crystal; case; theory; net upward shift of the oxygen atom 5.48 fs into the trajectory [angstrom]; net upward shift of the oxygen atom 11.25 fs into the trajectory [angstrom]; net upward shift of the oxygen atom 16.58 fs into the trajectory [angstrom]; net upward shift of the oxygen atom 24.33 fs into the trajectory [angstrom]; net upward shift of the oxygen atom 34.35 fs into the trajectory [angstrom]; net upward shift of the oxygen atom 46.35 fs into the trajectory [angstrom]
fluorinated In₂O₃(111) (bixbyite) with 3.4 μ-F per nm²; recoil ejection of O from the surface, individual trajectory of oxygen recoiling perpendicularly outward from 1.83 Å below the slab's highest atom, initial kinetic energy 8.18 eV, 4 O–In bonds to the surface, 0 K, 1.78 nm² cell; r2SCAN molecular dynamics; 0.54; 1.07; 1.52; 2.04; 2.54; 3.03